the aqueous cleavage of the Ge-Sn bond of Ge(OH)3-SnH3 (a cluster model of GeSn) by water, 3 further explicit waters, in pure water, associative path by PBE0-D3(BJ)/SMD//B3LYP-D4 (remark: this method missed its lab check) → overall free-energy barrier ΔG‡ (25 °C, largest climb from the reactants or any earlier minimum) 126.8 kJ mol⁻¹, log10 k (Eyring, per bond, k in s⁻¹, 25 °C, pure water) -9.4